Formula & Symmetry & System & Theory & Remark & Result \\
\hline
PdSn & P6$_3$/mmc & - & N12 & doubtful: it includes the strain energy of another functional's geometry & E$_{form}$ -0.53 eV per atom \\
Au3Ge2 & P-1 & (010) surface, 10.5 Å film & DFT-r2SCAN & doubtful: it includes the strain energy of another functional's geometry & surface energy 0.51 J/m² \\
NbMo4SSe9 & Cm & - & DFT-r2SCAN & - & theoretical electronic band gap 0.00 eV \\
Ca$_4$Cu$_2$SO$_5$ & C2/m & - & DFT-r2SCAN & - & volume 15.0 Å3/atom \\